DFT results

When N_O near the a-HfO2/a-SiO2 interface (1.3 Å into the amorphous HfO2 from interface 1, at a site bonded to 3 Hf) is calculated with r2SCAN (remark: one site in one model; shallow levels aren't counted; includes a wider rearrangement of the stack; a more oxidized form may be more stable), the most stable defect charge state with the Fermi energy at the amorphous HfO2 valence-band edge is 5 e and the most stable charge state when EF lies at the CBM of a-HfO2 is -1 e.